First-principles data

The band of the O-H stretch of OH bonded to Hf (2 modes per cell) at the reacting site before the step Mo(CO)6 → Mo(CO)5* + CO on hydroxylated monoclinic HfO2(-111), with 2.3 terminal OH and 2.3 bridging OH per nm² (1.3 nm² cell) was studied in PBEsol, where its mean length of the stretching bonds equals 0.972 Å. Within rev-vdW-DF2, the band of the symmetric N-H stretch of NH2 bonded to Hf and Si (one mode per cell) at the reacting site after the step N-H* + Hf(NEtMe)4 → N-Hf(NEtMe)3* + HNEtMe on (0001) face of beta-Si3N4 carrying 6.0 NH2 sites and 6.0 NH sites per nm² (lateral cell size 1.5 nm²) (remark: the product may have lower forms) is found to have a mean length of the stretching bonds of 1.027 Å. Within PBEsol, the band of the O-H stretch of weakly hydrogen-bonded OH bonded to two Al (2 modes per cell) at the reacting site after the step O-H* + SiMe3(NMe2) → O-SiMe3* + HNMe2 on hydroxylated α-Al2O3(0001) surface with 15.3 bridging OH groups per nm² (lateral cell size 1.4 nm²) (remark: the product may have lower forms) is found to have a mean length of the stretching bonds of 0.969 Å. Within r2SCAN+rVV10, the band of the As-H stretch of AsH2 bonded to Si (one mode per cell) at the reacting site after the step AsH3(g) → AsH2* + H* (at two bonded surface atoms (bare Si and bare Si)) on otherwise H-covered Si(110) (1.3 nm² cell) (remark: the product may have lower forms) is found to have a mean length of the stretching bonds of 1.515 Å and a Cartesian force constant between the bond's two atoms (along the bond) of 17.1 eV/Å². The band of the O-H stretch of OH bonded to Si (one mode per cell) at the reacting site after the step O-H* + O-MoCl4* → (O)2MoCl3* + HCl (earlier: MoCl5 binds at O-H and loses Cl as HCl) on amorphous SiO2 with 4.1 OH/nm² (lateral cell size 1.5 nm²) was studied in rev-vdW-DF2 (remark: one small patch, and a learned potential made the glass; the product may have lower forms), where its mean length of the stretching bonds equals 0.970 Å. The band of the In-O stretch of OH bonded to Hf and In (mixed with the skeletal bend at Hf bonded to three Cl and two O; skeletal bend at OH bonded to three In; one mode per cell) at the reacting site after the step O-H* + HfCl4 → O-HfCl3* + HCl on hydroxylated bixbyite-phase In2O3(111) with 3.4 × 10¹⁴ bridging OH per cm² (lateral cell size 1.8 nm²) was studied in PBEsol (remark: the product may have lower forms), where its mean length of the stretching bonds equals 2.180 Å.